Computed values

amorphous InGaZnO4 (a-InGaZnO4), Zn atom (bonded to 4 O; 3.77 Å from the defect) at interstitial H (charge +1; as a hydroxyl; nearest metals Ga at 2.4 Å, In at 2.5 Å, In at 2.7 Å, In at 2.9 Å and In at 3.0 Å) by HSE06 on r2SCAN geometries (remark: such values missed their lab check; a learned potential made the glass; the sign means little, as η is near 1) → quadrupole coupling C_Q of ⁶⁷Zn -44.7 MHz